compound & symmetry & case & theory & remark & DFT-RPBE adsorption energy E_ads of S [eV] \\
\hline
Co3B (101) & No. 62 & slab: large & RPBE & - & -2.11 \\
CrB-type ThIr (111) & - & slab: large & RPBE & - & -1.82 \\
ZnWF6 & R-3 & (01-12) surface & RPBE & relaxed again into space group P-1, with a volume 22% larger than its try's & -0.35 \\
ZrFe4Al & F-43m & (110) surface, slab: large & RPBE & - & -2.38 \\
Sr3Pd7B2 (0001) & No. 166 & - & RPBE & - & -1.86 \\